{"compound": "KAg₂As", "space_group": "P4/nmm", "method": "r2SCAN, of the electrons alone, at long wavelengths", "Δn": 0.900}
{"compound": "CuSi₂I₃", "space_group": "P3̄m1", "method": "HSE06+D3", "formation energy [eV atom⁻¹]": -0.20}
{"compound": "Tl2(BH4)Br", "space_group": "R3m", "method": "r2SCAN+rVV10", "V/N [Å³/atom]": 18.5}
{"compound": "barium tetrafluoroberyllate", "space_group": "I4₁/amd", "method": "HSE06", "computed energy band gap [eV]": 9.57}
{"compound": "Rb7CaLu6F27", "space_group": "Immm", "method": "r2SCAN", "V/N [Å³/atom]": 19.8}
{"compound": "LaTi₂O₅F", "space_group": "Cm", "method": "r2SCAN", "theoretical density [g/cm^3]": 4.59, "atomization energy per atom [eV atom⁻¹]": 6.75}
{"compound": "Mg₃TeF₄", "space_group": "P4̄m2", "method": "HSE06", "computed minimum direct energy gap [eV]": 2.72, "computed SOC-corrected band gap [eV]": 2.38}
{"compound": "bromine trifluoride", "space_group": "P2₁2₁2₁", "method": "r2SCAN+D4", "theoretical density [g/cm^3]": 3.60}
{"compound": "D022 niobium trialuminide", "space_group": "I4/mmm", "method": "r2SCAN", "maximum zone-center phonon frequency without the nonanalytic correction [cm⁻¹]": 366, "lowest optic-mode frequency ω_opt,min [cm⁻¹]": 175, "r.m.s. frequency √⟨ω²⟩ of the vibrational modes [cm⁻¹]": 263}
{"compound": "LuSe₂S", "space_group": "Cmcm", "system": "wavelength: 633, thickness: 10", "method": "r2SCAN, for the best-conducting or the mean polarisation", "energy of the lowest-lying plasmon mode for the most conducting or the mean polarization [eV]": 3.63}
{"compound": "Pd₃TlBiS₂", "space_group": "R3̄m", "method": "r2SCAN", "theoretical density [g/cm^3]": 9.23, "atomization energy per atom [eV atom⁻¹]": 3.63, "total density of states (TDOS) at E_F [per eV per atom]": 0.344}
{"compound": "Hg₂Zn₂(SO₄)₃", "space_group": "P1", "method": "the Bethe-Salpeter equation (on r2SCAN's bands)", "E_b^BSE (lowest singlet exciton) [eV]": 1.225, "energy offset ΔE of the lowest optically bright exciton from the lowest singlet state [meV]": 0.000, "offset above S_1 of the lowest singlet exciton that is not optically dark [meV]": 0.000, "total oscillator strength of the lowest bright exciton [per nm³]": 0.46, "f_osc (first bright exciton, optimal polarization) [per nm³]": 1.4, "E(S_1) − E(T_1) [meV]": 654.8}
{"compound": "YSBr", "space_group": "Pnma", "method": "r2SCAN", "static dielectric constant κ": 11.4}
{"compound": "Mg₂Rh", "space_group": "I4/mmm", "method": "PBEsol, Reuss's bound at 300 K", "B_R (300 K, PBEsol) [GPa]": 54}
{"compound": "Tc₂Al₃", "space_group": "P3̄m1", "method": "r2SCAN+rVV10", "V/N [Å³/atom]": 16.4}
{"compound": "Li₂AgSn₂", "space_group": "I4₁/amd", "method": "PBEsol", "magnetic moment per atom [μ_B/atom]": 0.00}